Computed values

a-HfO<sub>2</sub> (F coverage: 6.7 nm⁻²), MoO2Cl2 adsorbed on a full inhibitor layer of (dimethylamino)trimethylsilane (bound by SiMe3(NMe2) + F* → C2H6N* + SiC3H9F; 2.5 per nm²), less one molecule per cell,, 1.19 nm² supercell by optB88-vdW//r2SCAN+rVV10 (remark: not checked against measurements; one patch of a glass that a learned potential made; the slab has a lower form) → molecular adsorption energy, E(surface + molecule) − E(surface) − E(molecule) -1.29 eV
amorphous Ta2O5 with 4.7 OH per nm², tricarbonyl(trimethylenemethane)ruthenium adsorbed on a full inhibitor layer of butylphosphonic acid (bound by BuPO3H2 + OH* → PC4H10O3* + H2O; 4.7 per nm²), 1.27 nm² cell by transition-state theory on r2SCAN+rVV10 (remark: not checked against measurements; one patch of a glass that a learned potential made; the slab has a lower form; with estimated vibrations) → log10 of the first-order rate constant for molecular desorption in s⁻¹ at 150 °C 12.4
pristine C54-TiSi<sub>2</sub>(001), reaction Hf(NMe2)4 → C8H23HfN4* + H* (by C-H scission; Hf(NMe2)4 = tetrakis(dimethylamido)hafnium) at a full inhibitor layer of butanal (bound by butanal → C4H7O* + H*; 3.8 per nm²), less one molecule per cell,, 10 Pa gas pressure, 1.57 nm² cell by transition-state theory on r2SCAN+rVV10 (remark: not checked against measurements; a product has no bond to the surface, and might desorb; the inhibitors move aside, over an unknown barrier; the slab has a lower form; with estimated vibrations) → lg(k<sub>rev</sub>/s⁻¹), T = 250 °C 12.6
clean ruthenium (0001) surface, bis(cyclopentadienyl)dimethylhafnium adsorbed on a full inhibitor layer of acetic acid (bound by AcOH → C2H3O2* + ½ H2; 7.6 per nm²), less one molecule per cell,, 1.57 nm² supercell by optB88-vdW//r2SCAN+rVV10 (remark: not checked against measurements) → molecular adsorption energy, E(surface + molecule) − E(surface) − E(molecule) -0.64 eV